Computed values

Q: What does MACE-MPA-0 (machine-learned potential) give for SnSiSe4 (space group P-3m1)?
A: The cell volume per atom is 45.6 Å³/atom.

Q: What does PBE+D3(BJ) give for rhombohedral PbZnSiS4 (space group R3m) (at 3 GPa)?
A: The cell volume per atom is 20.5 Å³/atom.